formula; symmetry; case; functional; remark; net magnetization [Bohr magnetons per atom]
MnFeCu2Te4; P-42m; -; PBEsol+SOC; not the ground state; 0.64
Ti2Cr2C3(001) slab; C2/m; film 14.4 angstroms in thickness; mBEEF; doubtful: the cells may be in different spin or electronic states, so their differences needn't come from the stated change; 0.43
Nb4Mn4Ru4AlGa3; P-43m; -; OFR2; -; 0.24
IrRhCoAl3(110) slab; P4mm; film 6.2 angstroms in thickness; DFT-LDA; doubtful; 0.00
HfFeGe(100) slab; I4/mmm; film 3.7 angstroms in thickness; r2SCAN meta-GGA; -; 0.54
Nb8Mn5Fe3; Pm-3m; -; HISS; -; 0.21
La2CrGa6(110) slab; Fm-3m; film 12.6 angstroms in thickness; HSE06 hybrid DFT; not the ground state; 0.42
Pd3Ni(100) slab; I4/mmm; film 7.6 angstroms in thickness; DFT (PBEsol); -; 0.46
HoCoGe2(001) slab; Cmcm; film 4.1 angstroms in thickness; N12; -; 0.84
Mn2Ge; I4/mmm; -; r2SCAN meta-GGA; -; 1.67
YUBi2; P4/mmm; -; HSE06 hybrid DFT; -; 0.70
Mn3Ga2Al2; -; (100) film, about 8 Å thick (on the ordered crystal's own axes), with In for the outermost Al; HSE06 hybrid DFT; -; 1.47
Cu2MnSiS4; I-42m; (100) surface, 13.2 Å film; HISS; -; 0.62
RuCoNi(010) slab; Pmm2; film 5.3 angstroms in thickness; DFT (PBEsol); -; 0.52
CrPd8; I4/mmm; -; DFT (PBEsol); -; 0.24
U3O8; P-31m; -; BLYP+U+SOC; -; 0.12
Zr3Mn3Ge2Si; -; (10-10) film, about 11 Å thick (on the ordered crystal's own axes), with Sn for the outermost Ge; HSE06 hybrid DFT; -; 0.92
VReMoO8; P3m1; -; DFT-LDA; -; 0.17
TiFeCoGa(110) slab; F-43m; film 4.1 angstroms in thickness; DFT (PBEsol); -; 0.28
Sc2Fe2CSn2(010) slab; C2/m; film 5.1 angstroms in thickness; r2SCAN meta-GGA; -; 0.52
Cs2NaTiF6(110) slab; Fm-3m; film 6.2 angstroms in thickness; DFT-LDA; -; 0.10
KTmS2; R-3m; -; HSE12; -; 0.50
Y2FeAl4Ga2; I4/mmm; -; DFT (PBEsol); -; 0.13
V4SbSe8(001) slab; F-43m; film 15.3 angstroms in thickness; HISS; -; 0.60
Hf3Mn3GaSb2; P-62m; -; DFT (PBEsol); -; 0.85
mcbirneyite (Cu3V2O8); -; -; r2SCAN meta-GGA; -; 0.23
CoNiGe(100) slab; Pmc21; film 9.4 angstroms in thickness; DFT (PBEsol); -; 0.19
IrCo; I41/amd; -; PBEsol+SOC; -; 0.40
Ti5CrN6; C2/m; -; r2SCAN meta-GGA; not the ground state; 0.23
Ca2Mn2P2N(010) slab; C2/m; film 7.4 angstroms in thickness; DFT (PBEsol); -; 0.24
Ba2LaRuS3O3; Fmm2; -; SOGGA; -; 0.25
Co3Cu; P4/mmm; -; OFR2; -; 1.26